r2SCAN+rVV10 run on CdInAsTe in R3m finished: formation enthalpy = -0.40 eV atom⁻¹
r2SCAN+rVV10 run on SmCrO4Br in C2/m finished: formation enthalpy = -2.46 eV atom⁻¹
r²SCAN run on Ta5W3 in Pmmm, spin polarisation off finished: formation enthalpy = -0.07 eV atom⁻¹
r2SCAN+rVV10 run on Nb2IrTe6 in P-31m, no spin finished: formation enthalpy = -0.33 eV atom⁻¹